Simulation summary

According to r2SCAN meta-GGA, Bi on a lattice site (BiTi) in Ti in P6_3/mmc, no. 194 has a μ(Bi) of 0 μB, a relaxation volume ΔV_rel of 6.7 Å³ and a d_min(Bi-Ti) of 2.94 Å.